[r2SCAN ΔSCF on r2SCAN+rVV10 geometries] amorphous Al2O3 with 7.2 F per nm², C atom (bonded to 3 H and Si; C-Si 1.85 Å) of intact adsorbed SiMe2(NMe2)2, coverage 0.90 per nm² (remark: its lab check passed, but had no case like this; one small patch, and a learned potential made the glass; the surface is metastable, as it has a lower form): BE(C 1s) relative to E_vac of the surface prior to adsorption (single-line experimental calibration) = 291.20 eV
[PBEsol on HSE06 geometries] BN (space group F-43m), Be on B's site next to interstitial H, charge -1, spin 1/2, about C3v symmetry, nucleus: N with 4 B at 1.55 to 1.59 Å, 1.89 Å from the atom with the most spin, mean of 3 alike (remark: this charge is never the stable one): isotropic hyperfine parameter A_iso of ¹⁴N = 18.0 MHz, ¹⁴N dipolar HFCC A_dip (A∥ = A_iso + 2A_dip) = 1.99 MHz, quadrupolar coupling constant CQ for nitrogen-14 = 0.09 MHz, Voronoi atomic spin population ρ = 0.037 electrons
[r²SCAN] 4H-silicon carbide, oxygen-gallium pair (Oᵢ–Ga_{Si}), 4H polytype, +1 charge state, Si site with 4 C neighbors at 1.88–1.89 Å and C site with 4 Si neighbors at 1.88–1.90 Å (remark: such values missed their lab check): average change in carbon 1s binding energy from its perfect-crystal value for 2 atoms 4.3 Å from the defect center (initial-state approximation) = 0.66 eV
[harmonic transition-state theory on RPBE//rev-vdW-DF2] the reaction Ta((CH3)3CN)(N(CH3)2)3* → Ta(CH3C(CH2)(CH3)N)(N(CH3)2)3* + H* on N-terminated ε-TaN(10-11): 200 °C forward rate constant, log10(k/s⁻¹) = 7.2, 300 °C forward rate constant, log10(k/s⁻¹) = 8.1, 400 °C forward rate constant, log10(k/s⁻¹) = 8.8, log10 of the reverse reaction rate per site in s⁻¹ at unit coverages and 300 °C = 2.5, log10 of the fraction of gas-phase collisions with the surface that lead to reaction at 300 °C = -6.4
[PBEsol] pristine Mo(110), band of the rock of CH2 bonded to two Mo and N (mixed with the twist of CH2 bonded to two Mo and N; one mode per cell) at the reacting site after the step NMe2* → MeN=CH2* + H* (earlier: NMe2 is adsorbed alone), cell area 1.1 nm² (remark: not checked against measurements; the product may have lower forms): absolute IR intensity A per cell (E-field perpendicular to the surface) = 1.0 km/mol
[r2SCAN ΔSCF on HSE06 geometries] SiO2 on Si(001) under 1.5% biaxial compression, O atom (bonded to 2 Si at 1.63 to 1.72 Å with an angle of 135°; 2.9 Å from the defect's centre; 0.5 Å into the Si from the interface) at a Si vacancy (charge -2; 2.1 Å into the Si from the interface) in a stack (remark: atoms' shifts narrowly missed their lab check; one small model of the interface): O 1s core-level shift relative to the same atom in the defect-free structure = -1.44 eV
[r2SCAN+rVV10] layered hexagonal (held flat) GaN with Zn on 8.33% of the cation sites and Si on 8.33% of the cation sites, clamped to the wurtzite phase's (0001) plane at +2% biaxial strain, one quasi-random Ga40Zn4Si4N48 cell: mean atomic charge of Ga from Bader analysis = 1.70 e, mean atomic charge of Zn from Bader analysis = 1.13 e, mean atomic charge of Si from Bader analysis = 3.13 e, mean atomic charge of N from Bader analysis = -1.77 e
[HSE06] wurtzite zinc oxide (space group No. 186), vacancy-lithium pair (V_{O}–Li_{Zn}), charge 0, spin 1/2, about Cs symmetry, nucleus: O with 4 Zn at 1.93 to 1.99 Å, 4.56 Å from the atom with the most spin (remark: this charge is never the stable one): PAW-sphere p spin population of the atom = 0.013 electrons
[r2SCAN + one-dimensional multiphonon theory with HSE06 coupling] diamond cubic silicon (space group No. 227), carbon-antimony pair (Cᵢ–Sb_{Si}), net magnetization 0 μB (q = +1), 1 μB (q = 0) (remark: from an extrapolated curve; such values missed their lab check badly, and real capture can be far faster): hole-capture cross section of the 0 charge state at 300 K, direct multiphonon process = 3.2e-16 cm²
[r2SCAN+rVV10] polar orthorhombic HfO₂ (space group Pca2_1) with 3.12% of the cations replaced by Mg and 3.12% by W, σ = 0, single SQS configuration, Hf₃₀MgWO₆₄: effective coordination number of O = 3.4, d_mean(O), bond length = 2.119 Å
[PBEsol on r2SCAN+rVV10 geometries] RP Ca₄Zr₃O₁₀, (001) film coherently strained by -2% in plane, P21/c, undistorted RP cell frame with a ≤ b (remark: this method missed its lab check; the Ruddlesden-Popper cell can't hold tilts that may lower it): optical dielectric constant along the a axis = 4.48, ε^∞_bb = 4.48, high-frequency dielectric constant along c = 4.41
[rev-vdW-DF2] Al(C2H5)3 adsorbed on Al-terminated θ-CuAl2(001) precovered with 1.1 iPr-amd per nm², 1.83 nm² cell, iPr-amd: N,N'-diisopropylacetamidinate (remark: the surface itself rearranges; the layer rearranges into a higher form than its reference, and a lower one may exist): shortest bond between an Al atom of the adsorbate and an Al atom of the surface = 2.67 Å, d(C_ads–Al_surf), shortest = 2.29 Å, maximum Al-C bond length within the adsorbate = 2.16 Å, longest C-C bond length in the adsorbate = 1.54 Å
[PBEsol on r2SCAN geometries] TiB₂ (titanium diboride) (space group No. 191), niobium dopant on a titanium site (Nb_{Ti}) (remark: not checked against measurements; may not be converged with the cell's size): dissolution energy of Nb with elemental bulk Nb and Ti as reference states = 0.76 eV
[HISS] an O vacancy with added F near the interface of amorphous SiO2 on amorphous InGaZnO4, 0.1 Å into the amorphous SiO2 from interface 2 (remark: one site in one model; a nearby site is lower; a lower state of another sort isn't counted; not checked against measurements): reaction energy of passivation with F₂ as the atomic reservoir, EF at midgap of amorphous InGaZnO₄ (negative if exothermic) = -4.98 eV, reaction energy of passivation by HF with release of 1/2 H₂, Fermi level at midgap of amorphous InGaZnO₄ (negative = exothermic) = -1.94 eV
[ωB97M-V//ωB97X-D3(BJ)] the product complex of the gas-phase ligand exchange Ru(CH2CHCH2)2(cod) + BH3 → RuH(CH2CHCH2)(cod) + BH2CH2CHCH2, singlet; cod: 1,5-cyclooctadiene (remark: not checked against measurements): enthalpy change from the free reactants at 298 K = -100.1 kJ/mol
[binary-encounter-Bethe (BEB) theory on G0W0 levels//ωB97X-D3(BJ)] gaseous GeF2Br2, name: dibromodifluorogermane (remark: not checked against measurements): σ_ion (total, electron impact, 100 eV) = 12.1 Å², σ_ion (total, electron impact, 200 eV) = 9.74 Å², σ_ion (total, electron impact, 500 eV) = 5.82 Å², σ_ion (total, electron impact, 1000 eV) = 3.55 Å²
[r²SCAN] amorphous In-Ga oxide (In:Ga = 3:1), In atom (bonded to 6 O; 3.01 Å from the defect) at an O vacancy with one H 2.3 Å away (charge -1; as H on metal; the missing O was bonded to 4 In; the metals nearest to the vacant site are Ga at 1.6 Å, In at 2.2 Å, In at 2.3 Å, In at 2.6 Å and In at 3.7 Å) (remark: not checked against measurements; a learned potential made the glass; it may ionize in a larger cell; metals trap two of the electrons, and in HSE06 such forms are almost never as stable as charge +1; without the cell's charged background, about 0.2 eV higher per unit of positive charge; with the core hole its sign may differ): initial-state ΔBE(In 1s) vs. the In mean in the defect-free film = -0.16 eV, initial-state contribution to the In 1s binding energy shift, referenced to the same atom with no defect present = -0.28 eV
[r²SCAN] hafnon (hafnium silicate), nickel dopant on a hafnium site (Ni_{Hf}), net magnetization 2 μB (q = -2), 1 μB (q = -3) (remark: such values missed their lab check): Franck–Condon relaxation energy in charge state -2 after a vertical transition from charge state -3 = 0.92 eV, S (q = -2, from the q = -3 geometry) = 21, effective phonon energy at charge -2, -2/-3 configuration coordinate = 35 meV, effective phonon energy at charge -3, -2/-3 configuration coordinate = 22 meV
[HSE06 on r2SCAN geometries] amorphous In-Ga oxide (In:Ga = 1:2), In atom (neighbours O at 2.07, 2.07, 2.11, 2.12 and 2.42 Å; nearest metal Ga at 3.16 Å; 4.35 Å from the defect) at an O vacancy with one H 2.4 Å away (charge 0; as H on metal; the missing O was bonded to 2 In and 1 Ga; the metals nearest to the vacant site are Ga at 1.7 Å, In at 2.0 Å, In at 2.6 Å, In at 3.1 Å and Ga at 3.5 Å) (remark: not checked against measurements; a learned potential made the glass; this method's Ga and In couplings were 30 to 70% too small in two measured radicals; the isotropic part lacks core polarization; this form is never the stable one in HSE06): A_iso(¹¹⁵In) = 79.7 MHz, ¹¹⁵In A-tensor principal value (smallest by absolute value) = 77.8 MHz, principal hyperfine parameter Aii of ¹¹⁵In (second largest in magnitude) = 78.1 MHz, principal hyperfine parameter Aii of ¹¹⁵In (largest in magnitude) = 83.3 MHz
[LAK on r2SCAN geometries] amorphous In-Ga-Zn oxide (In:Ga:Zn = 10:1:1), O atom (bonded to 4 In; 3.37 Å from the defect) at an O vacancy (charge 0; the missing O was bonded to 4 In; nearest metals In at 1.4 Å, In at 2.1 Å, In at 2.2 Å, In at 2.5 Å and In at 3.8 Å) (remark: such values missed their lab check; a learned potential made the glass; it may ionize in a larger cell): electric quadrupole coupling constant C_Q of the O-17 nucleus = 2.10 MHz
[DD-PBE0 on HSE06 geometries] monoclinic ZrO2 (space group P21/c), Ta on Zr's site next to interstitial O, charge 0, spin 1/2, about C1 symmetry, nucleus: O with 2 O at 2.03 to 2.30 Å and 3 Zr at 2.11 to 2.38 Å, part of the defect and with the most spin (remark: this charge is never the stable one): ¹⁷O hyperfine coupling (Axx + Ayy + Azz)/3 = -54.1 MHz, ¹⁷O dipolar hyperfine coupling T (A∥ = a_iso + 2T) = -93.4 MHz, CQ(¹⁷O) = -8.14 MHz, Voronoi atomic spin population ρ = 0.577 electrons
[HSE06-D3(BJ)//r2SCAN+rVV10 with a ωB97M-V cluster correction] a-SiO₂ slab with a trimethylsilyloxy surface density of 2.1/nm² and a surface OH density of 2.1/nm², etch step (*O)3Si(OH) + HF(g) + H2O(g) → (*O)3SiF + H2O(g) + H2O(g) (HF replacing OH, with H2O as the proton's relay), initial d(Si-O) = 1.60, 1.61, 1.62, 1.65 Å at the reacting Si, 1.62 Å bond broken, cell area 1.45 nm² (remark: not checked against measurements; one patch of a glass that a learned potential made; one site of one small amorphous model): simultaneous adsorption energy of both reactant molecules (below zero when bound) = -1.07 eV, ΣE(isolated products) − ΣE(isolated reactants) = 0.00 eV, energy of reaction from infinitely separated reactants to surface-bound products prior to desorption = -1.08 eV, energy required to desorb both gaseous products = 1.07 eV
[a collision-limit estimate on ωB97M-V//PBE0-D3(BJ)] gas-phase reaction Ca(OMe)2 → Ca(OMe) + OMe (remark: not checked against measurements): maximum possible log10 k∞ at 200 °C, k∞ in s⁻¹ = -27.0, maximum possible log10 k∞ at 300 °C, k∞ in s⁻¹ = -19.3, maximum possible log10 k∞ at 400 °C, k∞ in s⁻¹ = -13.9
[r²SCAN] Cl-modified W(110) (3.5 Cl nm⁻² added to the bare surface), recoil ejection of WCl from the surface, kick along the outward normal to the group WCl as a whole with ligands that it shared with its neighbours, which has 10 W-W and 2 Cl-W bonds to the surface and whose W lies 1.91 Å below the highest atom, 0.85 nm² cell at 0 K: mean tungsten-tungsten bond length to the surface before the kick = 2.89 Å, mean length of its Cl-W bonds to the surface before the kick = 2.55 Å, intragroup W-Cl bond length before the kick = 2.58 Å, Q_Bader(group) before recoil = -0.49 e, pre-recoil Bader charge QB of the W that receives the kick = 0.11 e, mean partial charge from Bader analysis on the tungsten attached to it before momentum transfer = 0.08 e
[r2SCAN + a Boltzmann size-effect model] LuAlSi (space group Cmcm), (100) top surface, current in that plane and perpendicular to [001], single crystal with fully diffuse surfaces (remark: not checked against measurements; its bulk resistivity comes from a calculation that missed its lab check): electrical resistivity as a 5 nm thin film at 295 K = 68.4 uOhm cm, electrical resistivity as a 10 nm thin film at 295 K = 47.9 uOhm cm, electrical resistivity as a 20 nm thin film at 295 K = 36.6 uOhm cm
[ωB97X-D3(BJ)] protolytic elimination of HF from Ti(NH₂)₂F₂ + NH₃ to form Ti(NH₂)₃F in the gas phase: ΔrS(298 K, 1 bar) = -12.1 J/(mol K), zero-point energy correction to the reaction enthalpy = -5.3 kJ/mol
[PBEsol on HSE06 geometries] rutile titanium dioxide (space group No. 136), nickel dopant on a titanium site (Ni_{Ti}), charge -2, spin 1, about D2h symmetry, nucleus: O with 2 Ti at 1.86 to 1.87 Å and 1 Ni at 2.05 Å, 2.05 Å from the atom with the most spin, mean of 4 alike: ¹⁷O hyperfine coupling (Axx + Ayy + Azz)/3 = -18.6 MHz, ¹⁷O dipolar hyperfine coupling T (A∥ = a_iso + 2T) = -5.27 MHz, CQ(¹⁷O) = 1.51 MHz, Voronoi atomic spin population ρ = 0.061 electrons
[HSE06 ΔSCF on r2SCAN+rVV10 geometries] amorphous Ta₂O₅ surface at a coverage of 4.7 OH per nm², C atom (in C6H18N3Ti; bonded to 3 H and N; one of 6 alike) of the adsorbed product of the step O-H* + Ti(NMe2)4 → O-Ti(NMe2)3* + HNMe2, θ = 0.79 nm⁻² (remark: not checked against measurements; one small patch, and a learned potential made the glass; the surface is metastable, as it has a lower form; the product may have lower forms): ΔBE(C 1s) referenced to C with 3 H neighbors and one N neighbor in gaseous Ti(NMe2)4, 8-atom average = -0.80 eV
[r2SCAN on HSE06 geometries] w-aluminum nitride, magnesium-magnesium pair (Mg_{Al}–Mg_{Al}), charge 0, spin 1, about Cs symmetry, nucleus: Al with 4 N at 1.87 to 1.91 Å, 4.43 Å from the atom with the most spin, mean of 2 alike: quadrupole coupling constant CQ(²⁷Al) = 4.85 MHz, Voronoi atomic spin population ρ = -0.004 electrons
[optB88-vdW on rev-vdW-DF2 geometries] bare Nb(110), ordered monolayer of the amine C12H27N (R-NH2 → RNH2*, R = dodecyl), 4.34 molecules per nm², 1 per cell (remark: not checked against measurements): reaction energy per molecule relative to the uncoated surface and gas-phase molecules (negative = favorable) = -2.24 eV
[LAK on r2SCAN geometries] P63mc phase of ZnO incorporating 1.2×10²¹ Ge atoms per cm³ in place of 2.78% of its Zn atoms, periodic doping, neutral charge state, lattice vectors held at pristine r2SCAN values, 3m symmetry at the dopant, SOC off (remark: the same calculation in HSE06 missed its lab check; another form is close in energy, and other methods may prefer it): calculated change in Eg on adding as many electrons to the undoped host in jellium = -0.022 eV, blue shift of the absorption edge of the undoped host at the same electron concentration in jellium = 1.842 eV, electron optical mass in the jellium-doped pure host at equal carrier density = 0.561 m₀, Drude plasma frequency of the pristine host with the same electron concentration and a uniform compensating background = 2.41 eV
[r2SCAN with semicore states] amorphous indium gallium zinc oxide with an atomic ratio of In:Ga:Zn = 3:2:1, O atom (bonded to 2 In and 2 Ga at 2.04 to 2.23 Å), quenched structure 7, no defects (remark: such values missed their lab check; a learned potential made the glass): electric quadrupole coupling constant C_Q of the O-17 nucleus = -2.21 MHz